Calculated properties

(110) TaAu<sub>5</sub> surface (No. 123), 6.2 Å film by HSE06 => DOS within ~0.2 eV of E<sub>F</sub> 0.438 states/eV per atom
Co<sub>3</sub>Pd (No. 194) by HSE06 => DOS within ~0.2 eV of E<sub>F</sub> 0.347 states/eV per atom, near-E<sub>F</sub> spin polarization -45.87 %, maximum atom-resolved spin moment 2.178 Bohr magnetons